DFT results

Formula  Space group  Case  Functional  Remark  Classical electron capture barrier at charge 0 from the configuration coordinate diagram [eV]  ΔE$_b$ for hole capture, q = -1 (classical, from potential energy curves along the configuration coordinate) [eV]
4H-silicon carbide  P6$_3$mc  complex of antisite C on the Si sublattice and a Mg-on-Si substitution, hexagonal and quasi-cubic Si sites, net spin 2 μB at charge 0 and 1 μB at charge -1, metastable configuration at charge -1  HISS  the spin is unsure; from an extrapolated curve; such barriers missed their lab check, and real ones can be far lower  2.28  0.21